Computed values

We ran LAK on r2SCAN geometries on an O atom (bonded to 3 In and 1 Zn; 2.87 Å from the defect) at interstitial H (charge +1; as a hydroxyl; nearest metals Zn at 2.3 Å, In at 2.6 Å, In at 2.6 Å, In at 2.6 Å and In at 3.0 Å) in amorphous indium gallium zinc oxide with an atomic ratio of In:Ga:Zn = 3:1:1 (remark: such values missed their lab check; a learned potential made the glass; the structure isn't a minimum in HSE06; includes a lasting rearrangement of the glass) and found that its C_Q(¹⁷O) is 1.24 MHz.
When an O atom (bonded to 2 In and 2 Zn; to 1 In and 2 Zn without the defect; 3.76 Å from the defect) at an O vacancy (charge 0; the missing O was bonded to 4 Zn; nearest metals Zn at 1.2 Å, Zn at 1.5 Å, Zn at 2.6 Å, Zn at 3.0 Å and Zn at 3.0 Å) in amorphous ternary oxide containing indium and zinc in a mole ratio of 1 to 3 is calculated with r²SCAN (remark: such values missed their lab check; a learned potential made the glass; it may ionize in a larger cell; includes a lasting rearrangement of the glass), the C_Q(¹⁷O) is -0.94 MHz and the asymmetry parameter of the nuclear quadrupole interaction is 0.46.
When an O atom (neighbours Zn at 2.00 Å (which has 3 O), Zn at 2.10 Å (4 O), In at 2.10 Å (4 O), In at 2.35 Å (5 O); 2.47 Å from the defect) at an O vacancy holding two H (charge 0; as two H on metals; the missing O was bonded to 1 In, 1 Ga and 1 Zn; nearest metals Ga at 1.8 Å, Zn at 1.9 Å, In at 2.2 Å, Ga at 3.2 Å and Ga at 3.5 Å) in amorphous indium gallium zinc oxide with an atomic ratio of In:Ga:Zn = 3:2:1 is calculated with r²SCAN (remark: such values missed their lab check; a learned potential made the glass; the sign means little, as η is near 1), the C_Q(¹⁷O) is 1.06 MHz and the asymmetry parameter of the nuclear quadrupole interaction is 0.91.
We ran LAK on r2SCAN geometries on an O atom (bonded to 3 In; 2.76 Å from the defect) at interstitial H (charge -1; as H on metal; nearest metals Zn at 1.7 Å, In at 2.1 Å, In at 3.0 Å, Zn at 3.3 Å and In at 3.9 Å) in amorphous ternary oxide containing indium and zinc in a mole ratio of 2 to 1 (remark: such values missed their lab check; a learned potential made the glass; usually not the lowest form at this charge) and found that its C_Q(¹⁷O) is 4.76 MHz.
When an O atom (bonded to 2 In and 1 Ga; 3.11 Å from the defect) at interstitial H (charge -1; as H on metal; nearest metals Ga at 1.6 Å, Ga at 1.8 Å, Ga at 2.9 Å, Ga at 3.1 Å and In at 3.2 Å) in amorphous ternary oxide containing indium and gallium in a mole ratio of 1 to 2 is calculated with HSE06 on r2SCAN geometries (remark: such values missed their lab check; a learned potential made the glass; usually not the lowest form at this charge; includes a lasting rearrangement of the glass), the C_Q(¹⁷O) is 5.20 MHz.
When an O atom (bonded to 1 In and 3 Zn at 1.96 to 2.11 Å) in amorphous indium gallium zinc oxide with an atomic ratio of In:Ga:Zn = 1:1:4 (quenched, defect-free, sample ID 6) is calculated with LAK on r2SCAN geometries (remark: such values missed their lab check; a learned potential made the glass), the C_Q(¹⁷O) is 3.04 MHz.
When an O atom (of a hydroxyl; neighbours In at 2.15 Å (which has 5 O), In at 2.17 Å (5 O); H at 0.974 Å; 0.97 Å from the defect) at interstitial H (charge -1; as a hydroxyl; nearest metals In at 2.6 Å, In at 2.7 Å, In at 2.9 Å, In at 3.2 Å and In at 3.2 Å) in glassy In₂O₃ is calculated with HSE06 on r2SCAN geometries (remark: such values missed their lab check; a learned potential made the glass; metals trap two of the electrons, and in HSE06 such forms are almost never as stable as charge +1; includes a lasting rearrangement of the glass; the sign means little, as η is near 1), the C_Q(¹⁷O) is 6.53 MHz and the asymmetry parameter of the nuclear quadrupole interaction is 0.76.
We ran HSE06 on r2SCAN geometries on an O atom (bonded to 2 In, 1 Ga and 1 Zn; 2.88 Å from the defect) at interstitial H (charge +1; as a hydroxyl; nearest metals In at 2.5 Å, In at 2.5 Å, In at 2.7 Å, Zn at 3.0 Å and In at 3.3 Å) in amorphous indium gallium zinc oxide with an atomic ratio of In:Ga:Zn = 2:1:2 (remark: such values missed their lab check; a learned potential made the glass) and found that its C_Q(¹⁷O) is -2.68 MHz.
When an O atom (bonded to 4 In at 2.18 to 2.38 Å) in amorphous ternary oxide containing indium and gallium in a mole ratio of 2 to 1 (quenched, defect-free, sample ID 4) is calculated with r2SCAN with semicore states (remark: such values missed their lab check; a learned potential made the glass), the C_Q(¹⁷O) is -3.03 MHz.
We ran HSE06 on r2SCAN geometries on an O atom (of a hydroxyl; neighbours Zn at 2.18 Å (which has 5 O), In at 2.27 Å (6 O), In at 2.37 Å (6 O); H at 0.970 Å; 0.97 Å from the defect) at interstitial H (charge -1; as a hydroxyl; nearest metals In at 2.4 Å, Zn at 2.5 Å, In at 2.7 Å, In at 2.9 Å and In at 2.9 Å) in amorphous ternary oxide containing indium and zinc in a mole ratio of 5 to 1 (remark: such values missed their lab check; a learned potential made the glass; it may ionize in a larger cell; metals trap two of the electrons, and in HSE06 such forms are almost never as stable as charge +1) and found that its C_Q(¹⁷O) is -6.28 MHz and its asymmetry parameter of the nuclear quadrupole interaction is 0.46.
When an O atom (bonded to 3 Ga; 3.75 Å from the defect) at an O vacancy holding one H (charge -1; as H on metal; the missing O was bonded to 2 Ga and 1 Zn; nearest metals Ga at 1.4 Å, Ga at 1.8 Å, Zn at 2.8 Å, Ga at 3.2 Å and Ga at 3.3 Å) in amorphous ternary oxide containing gallium and zinc in a mole ratio of 5 to 1 is calculated with HSE06 on r2SCAN geometries (remark: such values missed their lab check; a learned potential made the glass; metals trap two of the electrons), the C_Q(¹⁷O) is 6.79 MHz.
We ran HSE06 on r2SCAN geometries on an O atom (bonded to 2 Ga and 2 Zn; 3.17 Å from the defect) at an O vacancy holding one H (charge +1; as H on metal; the missing O was bonded to 2 Ga and 1 Zn; nearest metals Ga at 1.8 Å, Ga at 1.8 Å, Zn at 2.6 Å, Zn at 3.2 Å and Ga at 3.4 Å) in amorphous In-Ga-Zn oxide (In:Ga:Zn = 1:3:6) (remark: such values missed their lab check; a learned potential made the glass) and found that its C_Q(¹⁷O) is 2.42 MHz.
We ran r2SCAN with semicore states on an O atom (bonded to 1 Ga and 3 Zn at 1.88 to 2.12 Å) in amorphous ternary oxide containing gallium and zinc in a mole ratio of 1 to 5 (quenched, defect-free, sample ID 3) (remark: such values missed their lab check; a learned potential made the glass; the sign means little, as η is near 1) and found that its C_Q(¹⁷O) is 2.52 MHz.
We ran HSE06 on r2SCAN geometries on an O atom (bonded to 3 In and 1 Zn; 2.88 Å from the defect) at interstitial H (charge -1; as H on metal; nearest metals Ga at 1.9 Å, In at 1.9 Å, Ga at 3.0 Å, Ga at 3.2 Å and Ga at 3.3 Å) in amorphous indium gallium zinc oxide with an atomic ratio of In:Ga:Zn = 2:3:1 (remark: such values missed their lab check; a learned potential made the glass; usually not the lowest form at this charge) and found that its C_Q(¹⁷O) is -3.40 MHz.
We ran r2SCAN with semicore states on an O atom (bonded to 4 In at 2.07 to 2.28 Å) in amorphous ternary oxide containing indium and gallium in a mole ratio of 1 to 1 (quenched, defect-free, sample ID 7) (remark: such values missed their lab check; a learned potential made the glass) and found that its C_Q(¹⁷O) is -2.76 MHz.
When an O atom (of a hydroxyl; neighbours Ga at 1.96 Å (which has 5 O), Ga at 2.05 Å (6 O), Ga at 2.14 Å (5 O); H at 0.992 Å; 0.99 Å from the defect) at interstitial H (charge +1; as a hydroxyl; nearest metals Ga at 2.4 Å, Ga at 2.4 Å, Ga at 2.5 Å, Ga at 2.5 Å and Ga at 2.6 Å) in amorphous Ga2O3 is calculated with r²SCAN (remark: such values missed their lab check; a learned potential made the glass), the C_Q(¹⁷O) is -4.23 MHz and the asymmetry parameter of the nuclear quadrupole interaction is 0.55.
We ran r2SCAN with semicore states on an O atom (bonded to 4 Zn at 1.98 to 2.15 Å) in amorphous ternary oxide containing indium and zinc in a mole ratio of 1 to 5 (quenched, defect-free, sample ID 3) (remark: such values missed their lab check; a learned potential made the glass) and found that its C_Q(¹⁷O) is -2.28 MHz.
We ran HSE06 on r2SCAN geometries on an O atom (bonded to 3 Ga; 2.82 Å from the defect) at interstitial H (charge -1; as a hydroxyl; nearest metals Ga at 2.5 Å, Ga at 2.5 Å, Ga at 2.6 Å, Ga at 2.6 Å and Ga at 2.9 Å) in amorphous ternary oxide containing indium and gallium in a mole ratio of 1 to 5 (remark: such values missed their lab check; a learned potential made the glass; metals trap two of the electrons, and in HSE06 such forms are almost never as stable as charge +1; includes a lasting rearrangement of the glass) and found that its C_Q(¹⁷O) is 5.84 MHz.
We ran LAK on r2SCAN geometries on an O atom (bonded to 1 In, 1 Ga and 1 Zn; 3.94 Å from the defect) at interstitial H (charge -1; as a hydroxyl; nearest metals In at 2.6 Å, In at 2.6 Å, Ga at 2.7 Å, Ga at 2.8 Å and Ga at 3.0 Å) in amorphous indium gallium zinc oxide with an atomic ratio of In:Ga:Zn = 1:2:1 (remark: such values missed their lab check; a learned potential made the glass; metals trap two of the electrons, and in HSE06 such forms are almost never as stable as charge +1; includes a lasting rearrangement of the glass) and found that its C_Q(¹⁷O) is -4.44 MHz.
We ran HSE06 on r2SCAN geometries on an O atom (bonded to 2 Ga and 2 Zn; 3.38 Å from the defect) at an O vacancy with one H 2.5 Å away (charge -1; as H on metal; the missing O was bonded to 1 Ga and 2 Zn; the metals nearest to the vacant site are Ga at 1.6 Å, Zn at 1.7 Å, Zn at 2.2 Å, Ga at 2.9 Å and Ga at 3.3 Å) in amorphous Ga-Zn oxide (Ga:Zn = 1:1) (remark: such values missed their lab check; a learned potential made the glass; metals trap two of the electrons) and found that its C_Q(¹⁷O) is -4.50 MHz.
We ran LAK on r2SCAN geometries on an O atom (bonded to 1 Ga and 2 Zn; 2.88 Å from the defect) at interstitial H (charge -1; as H on metal; nearest metals Zn at 1.6 Å, Zn at 1.7 Å, Ga at 2.5 Å, Zn at 2.9 Å and Zn at 2.9 Å) in amorphous Ga-Zn oxide (Ga:Zn = 1:2) (remark: such values missed their lab check; a learned potential made the glass; usually not the lowest form at this charge; includes a lasting rearrangement of the glass) and found that its C_Q(¹⁷O) is 4.30 MHz.
When an O atom (bonded to 1 In and 2 Ga; 2.31 Å from the defect) at an O vacancy with one H 2.4 Å away (charge -1; as H on metal; the missing O was bonded to 3 In and 1 Ga; the metals nearest to the vacant site are Ga at 1.4 Å, In at 1.9 Å, In at 2.1 Å, In at 2.5 Å and Ga at 3.4 Å) in glassy InGaZnO₄ is calculated with r²SCAN (remark: such values missed their lab check; a learned potential made the glass; it may ionize in a larger cell; metals trap two of the electrons, and in HSE06 such forms are almost never as stable as charge +1), the C_Q(¹⁷O) is 6.17 MHz and the asymmetry parameter of the nuclear quadrupole interaction is 0.24.
We ran HSE06 on r2SCAN geometries on an O atom (bonded to 2 In, 1 Ga and 1 Zn; 3.16 Å from the defect) at an O vacancy (charge 0; the missing O was bonded to 2 In and 1 Ga; nearest metals In at 1.7 Å, Ga at 1.8 Å, In at 2.6 Å, Zn at 3.7 Å and Ga at 3.8 Å) in amorphous In-Ga-Zn oxide (In:Ga:Zn = 10:1:1) (remark: such values missed their lab check; a learned potential made the glass) and found that its C_Q(¹⁷O) is -2.86 MHz.
We ran LAK on r2SCAN geometries on an O atom (neighbours Ga at 1.86 Å (which has 4 O), Ga at 1.90 Å (4 O), Zn at 2.08 Å (5 O); 2.82 Å from the defect) at an O vacancy holding one H (charge +1; as H on metal; the missing O was bonded to 2 Ga and 1 Zn; nearest metals Ga at 1.8 Å, Zn at 2.0 Å, Ga at 2.8 Å, Zn at 3.3 Å and Ga at 3.5 Å) in amorphous In-Ga-Zn oxide (In:Ga:Zn = 1:3:2) (remark: such values missed their lab check; a learned potential made the glass; includes a lasting rearrangement of the glass) and found that its C_Q(¹⁷O) is 5.67 MHz and its asymmetry parameter of the nuclear quadrupole interaction is 0.39.